| Formula | Space group | System | Method | Remark | Result |
|---|---|---|---|---|---|
| Cd3ZnTe2S2 | Pmm2 | - | rSCAN | - | mean electron mass 0.11 electron masses |
| InAl2GaPSb3 | Cm | - | r2SCAN | - | hole mass (harmonic mean over directions) 0.164 m_e; highest zone-centre vibration of the computed cell 360.6 cm⁻¹; energy of mixing from InGa3PSb3 and InAl3PSb3 in the R3m structure 1.827 meV/atom |
| Y2Ir2In | #71 | (100) in-plane biaxial strain of +3% | LDA | - | volume 21.0 Å³ per atom |
| CuInSO | #12 | - | AM05 | - | shear modulus (Hill average) 16.64 GPa; Young's modulus (Hill average) 46.88 GPa; highest zone-centre vibration of the computed cell 581.5 cm⁻¹; Poisson's ratio (Hill average) 0.409; longitudinal speed of sound in a polycrystal 4.507 km/s; transverse speed of sound in a polycrystal 1.769 km/s |
| Ba2RuTlO6 | #225 | - | MACE-MPA-0 (machine-learned potential) | not the ground state | longitudinal speed of sound in a polycrystal 4.834 km/s; transverse speed of sound in a polycrystal 2.528 km/s; elastic Debye temperature 339.9 K |
| Mn3MoRu2 | #123 | - | PBEsol+SOC | doubtful | density of states within about 0.2 eV of the Fermi level 0.976 states/eV per atom; largest spin moment on one atom 2.896 μB; largest orbital moment on one atom, in size 0.039 μB |
| CsRb3AuI2Cl | #6 | - | HSE06 | - | calculated band gap 3.96 eV |
| B2AsP | #8 | - | r2SCAN+D3(BJ) | doubtful: it includes the strain energy of another functional's geometry | energy of mixing from BP and BAs in the P63mc structure 15.98 meV/atom |